a collision-limit estimate on ωB97M-V//PBE0-D3(BJ) run on gas-phase reaction YCl2(SMe) → YCl2 + SMe (remark: not checked against measurements) finished: maximum possible log10 k∞ at 200 °C, k∞ in s⁻¹ = -22.2, maximum possible log10 k∞ at 300 °C, k∞ in s⁻¹ = -15.1, maximum possible log10 k∞ at 400 °C, k∞ in s⁻¹ = -10.2
a collision-limit estimate on ωB97M-V//PBE0-D3(BJ) run on gas-phase reaction ReI2 → ReI + I (remark: not checked against measurements; a ground state's spin is unsure) finished: maximum possible log10 k∞ at 200 °C, k∞ in s⁻¹ = -18.3, maximum possible log10 k∞ at 300 °C, k∞ in s⁻¹ = -12.2, maximum possible log10 k∞ at 400 °C, k∞ in s⁻¹ = -7.9
a collision-limit estimate on PBE0-D3(BJ) run on the gas-phase reaction Ni(PMe3)3 → Ni(PMe3)2 + PMe3 (remark: not checked against measurements) finished: maximum possible log10 k∞ at 200 °C, k∞ in s⁻¹ = 2.1, maximum possible log10 k∞ at 300 °C, k∞ in s⁻¹ = 4.9, maximum possible log10 k∞ at 400 °C, k∞ in s⁻¹ = 6.9
a collision-limit estimate on PBE0-D3(BJ) run on gas-phase reaction GaEtCl2 → GaCl2 + Et (remark: not checked against measurements) finished: maximum possible log10 k∞ at 200 °C, k∞ in s⁻¹ = -12.0, maximum possible log10 k∞ at 300 °C, k∞ in s⁻¹ = -6.5, maximum possible log10 k∞ at 400 °C, k∞ in s⁻¹ = -2.7
a collision-limit estimate on CCSD(T)//PBE0-D3(BJ) run on gas-phase reaction [Ag(NMe2)]2 → 2 Ag(NMe2) (remark: not checked against measurements) finished: maximum possible log10 k∞ at 200 °C, k∞ in s⁻¹ = -2.6, maximum possible log10 k∞ at 300 °C, k∞ in s⁻¹ = 1.2, maximum possible log10 k∞ at 400 °C, k∞ in s⁻¹ = 3.9
a collision-limit estimate on ωB97M-V//PBE0-D3(BJ) run on the gas-phase reaction AlCl2(NCO) → AlCl2 + NCO (remark: not checked against measurements) finished: maximum possible log10 k∞ at 200 °C, k∞ in s⁻¹ = -37.3, maximum possible log10 k∞ at 300 °C, k∞ in s⁻¹ = -27.5, maximum possible log10 k∞ at 400 °C, k∞ in s⁻¹ = -20.7
a collision-limit estimate on CCSD(T)//PBE0-D3(BJ) run on gas-phase reaction PMe2(NEtMe) → PMe2 + NEtMe (remark: not checked against measurements) finished: maximum possible log10 k∞ at 200 °C, k∞ in s⁻¹ = -12.1, maximum possible log10 k∞ at 300 °C, k∞ in s⁻¹ = -6.5, maximum possible log10 k∞ at 400 °C, k∞ in s⁻¹ = -2.6
a collision-limit estimate on CCSD(T)//PBE0-D3(BJ) run on the gas-phase reaction AlMe2Cl(PH3) → AlMe2Cl + PH3 (remark: not checked against measurements) finished: maximum possible log10 k∞ at 200 °C, k∞ in s⁻¹ = 12.1, maximum possible log10 k∞ at 300 °C, k∞ in s⁻¹ = 12.9
a collision-limit estimate on PBE0-D3(BJ) run on gas-phase reaction Ta(SiH3)Cl4 → TaCl4 + SiH3 (remark: not checked against measurements) finished: maximum possible log10 k∞ at 200 °C, k∞ in s⁻¹ = -2.4, maximum possible log10 k∞ at 300 °C, k∞ in s⁻¹ = 1.1, maximum possible log10 k∞ at 400 °C, k∞ in s⁻¹ = 3.5
a collision-limit estimate on ωB97M(2)//PBE0-D3(BJ) run on the gas-phase reaction Si(NMe2)3(hmds) → Si(NMe2)3 + hmds, hmds: bis(trimethylsilyl)amido (remark: not checked against measurements) finished: maximum possible log10 k∞ at 200 °C, k∞ in s⁻¹ = -29.8, maximum possible log10 k∞ at 300 °C, k∞ in s⁻¹ = -20.6, maximum possible log10 k∞ at 400 °C, k∞ in s⁻¹ = -14.1
a collision-limit estimate on PBE0-D3(BJ) run on the gas-phase reaction AlCl(NMe2)2 → AlCl(NMe2) + NMe2 (remark: not checked against measurements) finished: maximum possible log10 k∞ at 200 °C, k∞ in s⁻¹ = -19.5, maximum possible log10 k∞ at 300 °C, k∞ in s⁻¹ = -12.7, maximum possible log10 k∞ at 400 °C, k∞ in s⁻¹ = -7.9
a collision-limit estimate on CCSD(T)//PBE0-D3(BJ) run on the gas-phase reaction InH2(OH) → InH2 + OH (remark: not checked against measurements) finished: maximum possible log10 k∞ at 200 °C, k∞ in s⁻¹ = -25.6, maximum possible log10 k∞ at 300 °C, k∞ in s⁻¹ = -18.1, maximum possible log10 k∞ at 400 °C, k∞ in s⁻¹ = -12.9
a collision-limit estimate on ωB97M-V//PBE0-D3(BJ) run on the gas-phase reaction Hf(NMe2)3(OEt) → Hf(NMe2)2(OEt) + NMe2 (remark: not checked against measurements) finished: maximum possible log10 k∞ at 200 °C, k∞ in s⁻¹ = -23.6, maximum possible log10 k∞ at 300 °C, k∞ in s⁻¹ = -16.1, maximum possible log10 k∞ at 400 °C, k∞ in s⁻¹ = -10.8
a collision-limit estimate on PBE0-D3(BJ) run on gas-phase reaction Mo(OEt)6 → Mo(OEt)5 + OEt (remark: not checked against measurements) finished: maximum possible log10 k∞ at 200 °C, k∞ in s⁻¹ = -0.8, maximum possible log10 k∞ at 300 °C, k∞ in s⁻¹ = 3.0, maximum possible log10 k∞ at 400 °C, k∞ in s⁻¹ = 5.7
a collision-limit estimate on CCSD(T)//PBE0-D3(BJ) run on the gas-phase reaction GaH2(OEt) → GaH2 + OEt (remark: not checked against measurements) finished: maximum possible log10 k∞ at 200 °C, k∞ in s⁻¹ = -26.0, maximum possible log10 k∞ at 300 °C, k∞ in s⁻¹ = -18.3, maximum possible log10 k∞ at 400 °C, k∞ in s⁻¹ = -12.8
a collision-limit estimate on ωB97M-V//PBE0-D3(BJ) run on gas-phase reaction In(dmamp)3 → In(dmamp)2 + dmamp, dmamp: 1-dimethylamino-2-methyl-2-propoxo (remark: not checked against measurements) finished: maximum possible log10 k∞ at 200 °C, k∞ in s⁻¹ = -17.5, maximum possible log10 k∞ at 300 °C, k∞ in s⁻¹ = -10.4, maximum possible log10 k∞ at 400 °C, k∞ in s⁻¹ = -5.5
a collision-limit estimate on r²SCAN-D4//PBE0-D3(BJ) run on gas-phase reaction Al(NHMe)3 → Al(NHMe)2 + NHMe (remark: not checked against measurements) finished: maximum possible log10 k∞ at 200 °C, k∞ in s⁻¹ = -22.5, maximum possible log10 k∞ at 300 °C, k∞ in s⁻¹ = -15.1, maximum possible log10 k∞ at 400 °C, k∞ in s⁻¹ = -10.0
a collision-limit estimate on CCSD(T)//PBE0-D3(BJ) run on the gas-phase reaction AuMe3(C2Me2) → AuMe3 + butyne, C2Me2: 2-butyne, butyne: 2-butyne (remark: not checked against measurements) finished: maximum possible log10 k∞ at 200 °C, k∞ in s⁻¹ = 9.3, maximum possible log10 k∞ at 300 °C, k∞ in s⁻¹ = 10.8, maximum possible log10 k∞ at 400 °C, k∞ in s⁻¹ = 11.9
a collision-limit estimate on PBE0-D3(BJ) run on gas-phase reaction Ti(NH2)3(NMe2) → Ti(NH2)3 + NMe2 (remark: not checked against measurements) finished: maximum possible log10 k∞ at 200 °C, k∞ in s⁻¹ = -13.5, maximum possible log10 k∞ at 300 °C, k∞ in s⁻¹ = -7.8, maximum possible log10 k∞ at 400 °C, k∞ in s⁻¹ = -3.8
a collision-limit estimate on CCSD(T)//PBE0-D3(BJ) run on the gas-phase reaction Cu(acac)(PF3) → Cu(acac) + PF3, acac: acetylacetonato (remark: not checked against measurements) finished: maximum possible log10 k∞ at 200 °C, k∞ in s⁻¹ = 2.5, maximum possible log10 k∞ at 300 °C, k∞ in s⁻¹ = 5.1, maximum possible log10 k∞ at 400 °C, k∞ in s⁻¹ = 7.0
a collision-limit estimate on r²SCAN-D4//PBE0-D3(BJ) run on gas-phase reaction TeMe(NiPr2) → TeMe + NiPr2 (remark: not checked against measurements; spin-orbit coupling is treated only roughly) finished: maximum possible log10 k∞ at 200 °C, k∞ in s⁻¹ = 3.5, maximum possible log10 k∞ at 300 °C, k∞ in s⁻¹ = 6.3, maximum possible log10 k∞ at 400 °C, k∞ in s⁻¹ = 8.2
a collision-limit estimate on ωB97M-V//PBE0-D3(BJ) run on gas-phase reaction Si(NCO)(OMe)3 → Si(OMe)3 + NCO (remark: not checked against measurements) finished: maximum possible log10 k∞ at 200 °C, k∞ in s⁻¹ = -41.3, maximum possible log10 k∞ at 300 °C, k∞ in s⁻¹ = -30.9, maximum possible log10 k∞ at 400 °C, k∞ in s⁻¹ = -23.6
a collision-limit estimate on ωB97M-V//PBE0-D3(BJ) run on the gas-phase reaction IrCp(CO)(NMe3) → IrCp(CO) + NMe3 (remark: not checked against measurements; a ground state's spin is unsure) finished: maximum possible log10 k∞ at 200 °C, k∞ in s⁻¹ = 1.7, maximum possible log10 k∞ at 300 °C, k∞ in s⁻¹ = 4.8, maximum possible log10 k∞ at 400 °C, k∞ in s⁻¹ = 7.0
a collision-limit estimate on PBE0-D3(BJ) run on gas-phase reaction ZnH(CF3) → Zn(CF3) + H (remark: not checked against measurements) finished: maximum possible log10 k∞ at 200 °C, k∞ in s⁻¹ = -17.8, maximum possible log10 k∞ at 300 °C, k∞ in s⁻¹ = -11.8, maximum possible log10 k∞ at 400 °C, k∞ in s⁻¹ = -7.6